First-principles data

Pt3Ge2 (No. 63) by TASK (remark: not checked against measurements; the lattice has imaginary phonons at 295 K in one or more functionals) → Fermi surface area summed over both spins 23.5 Å⁻², mean Fermi velocity 8.11 ×10⁵ m/s, density of states at the Fermi level 0.321 states/(eV atom)
CaNiIn4 (Cmcm) by LAK (remark: not checked against measurements) → Fermi surface area summed over both spins 18.7 Å⁻², mean Fermi velocity 8.88 ×10⁵ m/s, density of states at the Fermi level 0.314 states/(eV atom)